Simulation summary

Compound	Symmetry	Case	Method	Remark	Formation energy [eV]
TiMoAlN	P-3m1	neutral Mo vacancy, 32-atom cell, from the pure elements	HSE06	doubtful: it includes the strain energy of another functional's geometry	0.2
ZnRhIrSi	F-43m	neutral antisite Zn on the Si sublattice, 64-atom cell, chemical potentials of the pure elements	AM05	doubtful: it includes the strain energy of another functional's geometry	0.0
AlIn5N5As	P3m1	neutral In-site vacancy (site 4 of 5), 36-atom cell, chemical potentials of the pure elements	HSE06	doubtful: it includes the strain energy of another functional's geometry	-0.5
Cd8S2Se5Te	Cm	neutral Se-site vacancy (site 2 of 5), 32-atom cell, chemical potentials of the pure elements	PET-OMat-S (machine-learned potential)	-	2.6